SevenNet-l3i5+D3(BJ) (machine-learned potential) run on cubic perovskite barium metasilicate finished: B0 = 203 GPa
DFT (PBEsol) run on C3NbTa3W2 [P3m1, No. 156], P3m1 site ordering, fraction of unlike pairs = 12% finished: B0 = 284 GPa
DFT (PBEsol) run on CoLa2Pb4Ru3 [P-4m2, No. 115] finished: B0 = 95 GPa
PET-OMat-S (machine-learned potential) run on Au9Hf2Mn [P4/mmm, No. 123] finished: B0 = 130 GPa
HSE06 hybrid DFT run on Mn2Co4SiGe [P4/mmm] finished: B0 = 174 GPa
PET-OMat-S (machine-learned potential) run on AuInSn [C2/m, No. 12] finished: B0 = 47 GPa
r2SCAN meta-GGA run on B3Ir2 [P63/mmc, No. 194], fixed Co2B3 cell finished: B0 = 767 GPa
r2SCAN meta-GGA run on CoNi3V2 [P4/mmm, No. 123] finished: B0 = 207 GPa
SevenNet-l3i5 (machine-learned potential) run on In3Ni6PdSn2 [P-3m1, No. 164] finished: B0 = 122 GPa
PET-OMat-S (machine-learned potential) run on Hf2Si2Ta [P4/mbm, No. 127] finished: B0 = 166 GPa
MACE-MPA-0 (machine-learned potential) run on Al2RhV5 [P-4m2, No. 115] finished: B0 = 143 GPa
MACE-MPA-0 (machine-learned potential) run on HgNa2SSe3Si [Cm, No. 8] finished: B0 = 24 GPa
DFT (PBEsol) run on HgSSeZn [R3m, No. 160] finished: B0 = 60 GPa
DFT (PBEsol) run on LaRu2Zn2C [P4/mmm] finished: B0 = 164 GPa
r2SCAN meta-GGA run on Sc2RuAu [Fm-3m], on the lattice of Sc2RuPd finished: B0 = 166 GPa
MACE-MPA-0 (machine-learned potential) run on Au3InSn2 [P6/mmm, No. 191] (remark: doubtful: it relaxed to a cell whose proportions differ from the given one's by over 8%) finished: B0 = 61 GPa
MACE-MPA-0 (machine-learned potential) run on rutile titanium dioxide finished: B0 = 199 GPa; vs experimental value: bulk modulus 206 GPa (rutile)
r2SCAN meta-GGA run on Ca2Co4Si3Ta [P-4m2, No. 115], fixed Ca2TaIr4Si3 cell finished: B0 = 56 GPa
HSE06 hybrid DFT run on S4SrY2 [P2/m, No. 10] finished: B0 = 50 GPa
HSE06 hybrid DFT run on H6MgPbSr [P3m1, No. 156] finished: B0 = 32 GPa
EAM (force field) run on AgCu2Ni [P2/m, No. 10] finished: B0 = 114 GPa
DFT (PBEsol) run on Cd3PbS4 [Pm-3m] finished: B0 = 74 GPa
PET-OMat-S (machine-learned potential) run on HfFeBC [P4/nmm] (remark: not the ground state) finished: B0 = 210 GPa
MACE-MPA-0 (machine-learned potential) run on CrPt4 [P-1, No. 2] finished: B0 = 228 GPa